{"compound": "EuNi4B4", "space_group": "P42/n, #86", "method": "PBE", "volume [Å³ per atom]": 11}
{"compound": "Tl2PdSe2", "space_group": "Pbam", "method": "r2SCAN+rVV10", "volume [Å³ per atom]": 25}
{"compound": "KFe2O3", "space_group": "P21/m, #11", "method": "r2SCAN+U", "energy of formation [eV per atom]": -1.6}
{"compound": "Sr2FeRuO6", "space_group": "P4/mmm, #123", "method": "r2SCAN+U", "volume [Å³ per atom]": 12}
{"compound": "Mg(OH)2·2H2O", "space_group": "I-4m2, #119", "method": "r2SCAN+D3", "density [g/cm³]": 2.20, "energy above competing phases [meV/atom]": 50}
{"compound": "ScCuC", "space_group": "Pnma, #62", "method": "r2SCAN", "net moment [μB per atom]": 0.0}
{"compound": "LiLuMo2O8", "space_group": "I-4, #82", "method": "r2SCANh", "calculated least direct gap [eV]": 4.28, "density [g/cm³]": 5.92, "energy above competing phases [meV/atom]": 5, "experiment": "LiLuMo2O8 (scheelite-type, I41/a): band gap 3.58 eV"}
{"compound": "FeCoBeP", "space_group": "P4/nmm", "method": "PBE", "net moment [μB per atom]": 0.1}
{"compound": "LiFeScS3", "space_group": "P6322, #182", "system": "transition: Néel", "method": "r2SCAN+rVV10 fit to orders", "Curie-Weiss temperature by the fit to orders [K]": -627, "magnon bandwidth by the fit to orders [meV]": 51, "magnon speed by the fit to orders [km/s]": 16.0}
{"compound": "CoFeCrO4", "space_group": "Imma, #74", "method": "r2SCAN+U", "net moment [μB per atom]": 0.1, "experiment": "CoFeCrO4 (spinel, Fd-3m): saturation moment per atom 0.143 μB (4 K)"}
{"compound": "germanium(II) oxide (GeO)", "space_group": "P4/nmm, #129", "method": "HSE06", "energy of formation [eV per atom]": -1.0, "experiment": "GeO (phase not stated): formation enthalpy -261.9 kJ/mol (298.15 K, brown form)"}
{"compound": "D03 FeCo3", "method": "PBE", "net moment [μB per atom]": 2.0}